With PBE+D3(BJ), we obtain for Ga8Te4SeS3 (P3m1, #156) (remark: doubtful: the cell and its end members may not have kept one structure) an enthalpy of mixing ΔH_mix from the P-6m2 end members Ga2TeSe and Ga2TeS of 1.367 meV/atom.
Calculations on Ga8Te4Se3S (P3m1, #156) with r²SCAN+D3(BJ) (remark: doubtful: it includes the strain energy of another functional's geometry) yield an enthalpy of mixing ΔH_mix from the P-6m2 end members Ga2TeSe and Ga2TeS of 1.298 meV/atom.